First-principles data

## CoPt (P6_3/mmc, #194), FM ordering
GGA-PBEsol results
mean density of states in a window of roughly ±0.4 eV centred on EF: 1.068 states/eV per atom
spin polarization ratio near the Fermi energy: -64.42 %
largest on-site spin moment: 1.962 μB
observed: CoPt (CuAuI type, P4/mmm): ordered moment = 1.6 μB (for Co, ordered)

## GaScO3 (P3m1, #156)
PBE+D3(BJ) results
remark: doubtful
hole effective mass (harmonic mean over directions): 1.008 m0

## MoIrSi (F-43m, #216)
r²SCAN results
lowest ω_opt(Γ) (< 0 if imaginary): 246.0 cm^-1

## HfW2S3Se3, free-standing 2D crystal, biaxially strained in plane by +1.5%
HSE06@PBE results
computed smallest direct gap: 0.922 eV

## HfNb4N5 (Immm, #71), 15 GPa
GGA-PBE results
mean density of states in a window of roughly ±0.2 eV centred on EF: 0.334 states/eV per atom

## Ge2SiN4 (Cc), +3.38% shear strain between [010] and [001]
GLLB-SC results
average electron effective mass: 0.30 m0

## In2GaP3 (Imm2, #44), +2.25% shear deformation between [010] and [001]
r²SCAN results
E_strain: 1.992 meV per atom
τ: 1.191 GPa

## WMoS3Se (P3m1, #156), under biaxial strain of -1% in the (0001) plane
PBE+D3(BJ) results
remark: without LO-TO splitting
ω_max(Γ): 446 cm^-1

## α-cristobalite germanium dioxide (P4_12_12, #92)
GGA-PBEsol results
low-frequency dielectric constant: 5.7
observed: GeO2 (phase not stated): static permittivity = 7.44 (in the basal plane, 298 K, infrared)

## HgZn4S3Se2 (Cm, #8), under biaxial strain of -1% in the (0001) plane
HSE06@PBE results
computed smallest direct gap: 1.079 eV

## Cd6S3Se2Te (Cm, #8), ε_[010] = +1.6%, uniaxial
GGA-PBEsol results
E_strain: 0.879 meV per atom
tension-positive uniaxial stress: 0.716 GPa

## AlBN2 (P-6m2, #187), 8 GPa
PET-MAD-S 1.6+D3(BJ) (machine-learned potential) results
volume: 10.5 Å³/atom

## Se (selenium) (P3_121, #152), under biaxial strain of +2.4% in the (0001) plane
PBE+D3(BJ) results
strain perpendicular to the (0001) plane: -1.298 %

## AgNa3O2 (R-3m, #166)
PBE+U+D3(BJ) results
C11: 55.57 GPa
C12: 36.57 GPa
C13: 28.99 GPa
C33: 42.45 GPa
C44: 0.85 GPa

## AlPS4 (aluminum thiophosphate) (P-42c, #112)
PBE+D3(BJ) results
remark: without LO-TO splitting
ω_max(Γ): 584 cm^-1

## ordered BaTe0.25Se0.75 (Pm-3m, #221)
GGA-PBEsol results
Poisson's ratio (Hill): 0.258
longitudinal wave velocity of the polycrystalline aggregate: 3.596 km/s
transverse sound velocity vt of the polycrystalline aggregate: 2.052 km/s
Debye temperature ΘD from the average sound velocity: 203.3 K